Cu2TlInSe4 (I-4), -2.4% uniaxial strain along [001] by PBE → strain-induced change in total energy 1.556 meV per atom, uniaxial stress (tension positive) -0.746 GPa
NiRu2 (#164) by rSCAN → DOS within ~0.2 eV of EF 1.371 states/eV per atom, average electron speed at the Fermi level 3.778 10⁵ m/s
Ni3Ru5Ge4 (#25) by PBEsol → DOS within ~0.4 eV of EF 0.910 states/eV per atom
GeSc2Se2Te2, sheet by PBEsol → mean distance to the closest neighbouring atom 2.711 angstrom, thickness t measured between outermost atomic centres 10.47 angstrom, a 3.908 angstrom, Sc-site bond length averaged over the 6 nearest neighbours 2.835 angstrom
Mn2CoFe2 (#107) by PET-OMat-S (machine-learned potential) → arithmetic mean of the Voigt and Reuss shear moduli 86.41 GPa, VRH Young's modulus 218.5 GPa, elastic stiffness c11 227.2 GPa, elastic stiffness c12 122.0 GPa, elastic stiffness c13 117.8 GPa, elastic stiffness c33 221.8 GPa
cooperite (PtS), ε_biax = +2% in the (001) plane, all other strains zero by GFN1-xTB (tight binding) (remark: doubtful: it relaxed to a cell whose proportions differ from the given one's by over 8%) → strain-induced change in total energy 10.57 meV per atom, mean in-plane stress (negative in compression) 4.332 GPa
Pb2ZrHfO6 (P4/mmm) by r²SCAN (remark: doubtful) → directional harmonic mean hole mass ⟨1/mh*⟩⁻¹ 1.652 m0
PtFe7 (#229) by MACE-MPA-0 (machine-learned potential) → longitudinal wave speed cL in a polycrystal 5.705 km/s, transverse acoustic velocity vT in polycrystalline form 2.879 km/s, ΘD (elastic) 413.6 K
AlGaNP (#156), (0001) in-plane biaxial strain of -2% by PET-OMAD-S+D3(BJ) (machine-learned potential) → lowest zone-centre optic mode frequency (negative when imaginary) 129.5 cm^-1
GeSi4C5 (#8), (100) in-plane biaxial strain of +4.5% by PET-OMat-S (machine-learned potential) → volume per atom 11.9 Å3/atom
SnSi3 (P-4m2) by r²SCAN → CBM effective mass 0.26 m0
Fe2O3 (R-3c), -3% uniaxial strain along [0001] by PBE → DOS within ~0.2 eV of EF 0.791 states/eV per atom, spin polarization around the Fermi energy -99.27 %, largest atomic spin magnetic moment 0.941 μ_B, strain-induced change in total energy 5.680 meV per atom, uniaxial stress (tension positive) -6.731 GPa [measured: unstrained Fe2O3 (α, corundum, R-3c): ordered moment = 5 μB (for Fe)]